First-principles data

ekanite (Ca₂ThSi₈O₂₀), missing calcium atom, at the defect's most favorable μ limit | r2SCAN with HSE06 band edges (remark: further charges may be stable) | formation energy with Fermi level in mid gap: 1.65 eV
Pr₅GeSi₂ (I4/mcm, No. 140), (0 0 1) surface plane, Ge-terminated, with 2 Pr beneath and, on the other side, terminated by 2 Pr, with PrSi₂ beneath | r²SCAN | mean surface energy: 0.87 J/m² | mean tensile surface stress averaged over directions: 0.2 N/m
PdSe₂ (P2₁/c, No. 14), phosphorus atom occupying a selenium lattice site | DD-RSH-CAM | transition level above valence band (+1/0): 0.05 eV | transition level below conduction band (+1/0): 1.02 eV | transition level above valence band (0/-1): 0.53 eV | transition level below conduction band (0/-1): 0.54 eV
GeSe₂ (Fdd2, No. 43), antimony atom occupying a germanium lattice site, 16b (0.12 0.14 -0.02), allowed μi giving the lowest defect E_form | r2SCAN+rVV10 with HSE06 band edges | formation energy with Fermi level at valence band top (charge +1): -0.12 eV | formation energy with Fermi level at valence band top (charge 0): 1.08 eV | formation energy with Fermi level at valence band top (charge -1): 2.55 eV
C15 ZrZn₂ (Fd-3m, No. 227), (1 0 0) surface plane, terminated by half a plane of Zn, with Zr beneath | r²SCAN | work function: 3.79 eV
wolframite-type MgMoO4 (P2/c), C on O's site, site 4g at 0.28 0.39 0.06 | r2SCAN with HSE06 band edges (remark: further charges may be stable) | transition level above valence band (+1/0): 3.27 eV | transition level below conduction band (+1/0): 0.68 eV
KPbAsF₆ (P3, No. 143) | r2SCAN+rVV10 | nearest neighbours (As–F): 1.81 Å | nearest neighbours (Pb–F): 2.32 Å | nearest neighbours (K–F): 2.56 Å
HTeO3 (Pna21) | r2SCAN+rVV10 | theoretical layer band gap: 3.33 eV | theoretical layer least direct gap: 3.40 eV | theoretical layer band gap with spin-orbit coupling: 3.32 eV
NiAs-type PtSn (P6₃/mmc, No. 194), (10-10) surface plane, Sn-terminated, with 2 Pt beneath | r²SCAN | surface energy: 1.03 J/m²
TiFeCoGa (F-43m, No. 216), (1 1 0) surface plane, TiFeCoGa-terminated, with TiFeCoGa beneath | r²SCAN | surface energy: 2.70 J/m²
AgCuIn₂Te₄ (I-4, No. 82), (1 0 1) surface plane, Te-terminated, with In, Te and In beneath, from the bulk band edges | r2SCAN+rVV10 | ionization potential: 5.02 eV
Pb₂UTeO₈ (P2₁/c, No. 14), (0 1 0) surface plane, O-terminated, with Pb beneath | r²SCAN | surface energy: 0.69 J/m²
C (Fd-3m, No. 227), pair made of substitutional germanium and substitutional sulfur | r²SCAN | binding energy (positive if they attract) (Ge_C(0) + S_C(+2) → Ge_C–S_C(+2)): -0.77 eV | binding energy (positive if they attract) (Ge_C(0) + S_C(+1) → Ge_C–S_C(+1)): -0.63 eV | binding energy (positive if they attract) (Ge_C(0) + S_C(0) → Ge_C–S_C(0)): -0.26 eV | binding energy (positive if they attract) (Ge_C(0) + S_C(-1) → Ge_C–S_C(-1)): -0.14 eV
Mg₅SeS₄ (I4/mmm, No. 139), neutral missing sulfur atom, Wyckoff position 4e at (0, 0, 0.1), S-rich limit | r²SCAN | unrelaxed formation energy: 4.86 eV | change of net moment: 0.0 μB
MgPd₃Al₂ (P4/mmm, No. 123), (0 0 1) surface plane, terminated by half a plane of Mg, with Pd beneath | r²SCAN | outer atoms move out from slab middle (Mg): -0.26 Å
Ni2SbTe2 (P63/mmc) | r2SCAN+rVV10 | layer strain when freed: -1.1 % | layer spacing in the crystal: 7.95 Å | shortest contact between layers: 3.67 Å
Ruddlesden–Popper Sr₃Ti₂O₇ (I4/mmm, No. 139), titanium antisite on the strontium site, 4e (0, 0, 0.18) | r2SCAN with HSE06 band edges (remark: further charges may be stable) | unpaired electrons (charge +2): 0.00 | unpaired electrons (charge +1): 1
Ca₅Ga₂As₆ (Pbam, No. 55), tellurium atom occupying an arsenic lattice site, Wyckoff position 4h (0.16, 0.1, 0.5), at the chemical potential limit most favourable to the defect | r2SCAN with HSE06 band edges | formation energy with Fermi level at valence band top (charge +1): 0.68 eV | formation energy with Fermi level at valence band top (charge 0): 1.20 eV | formation energy with Fermi level at valence band top (charge -1): 1.77 eV
rhombohedral BaTiO₃ (R3m, No. 160), copper atom occupying a barium lattice site | DD-RSH-CAM | transition level above valence band (+1/0): 0.96 eV | transition level below conduction band (+1/0): 4.26 eV | transition level above valence band (0/-1): 3.87 eV | transition level below conduction band (0/-1): 1.35 eV
delafossite AgRhO₂, missing oxygen atom, at the defect's most favorable μ limit | r2SCAN with HSE06 band edges (remark: further charges may be stable) | formation energy with Fermi level at valence band top (charge 0): 1.41 eV
distorted infinite-layer CaFeO₂, (0 0 1) surface plane, Ca-terminated, with 2 O beneath, from the bulk band edges | HSE06 | ionization potential: 2.57 eV
Y5Cu3 (P4/mmm), (101) surface, ending in Cu over Y | r²SCAN | work function: 3.52 eV
Ba2CoF6 (I4/mmm), (001) surface, ending in F over Ba, from the bulk band edges | r2SCAN+U | electron affinity: 1.68 eV
L21 Pd₂ZrSn, (1 0 0) surface plane, ZrSn-terminated, with 2 Pd beneath and, on the other side, terminated by 2 Pd, with ZrSn beneath | r²SCAN | mean surface energy: 1.60 J/m² | mean tensile surface stress averaged over directions: 2.1 N/m